Calculated properties

When neutral Fe_{Hf} in Hf2MoFe3 (R-3m) (pure-element reservoirs, 24-atom supercell) is calculated with PBEsol (remark: not the ground state), the defect formation energy is 1.54 eV.